Calculated properties

| compound | system | functional | remark | result |
|---|---|---|---|---|
| rutile GeO2 | interstitial Al diffusion, charge state +3 | HSE06 | this method missed its lab check | migration energy barrier in the [0 0 1] direction 0.53 eV |
| rhombohedral AlLaO3 | interstitial Cu diffusion, charge state +2, unpaired electrons: 1 | HSE06 | this method missed its lab check | ΔE_m for three-dimensional migration 1.98 eV |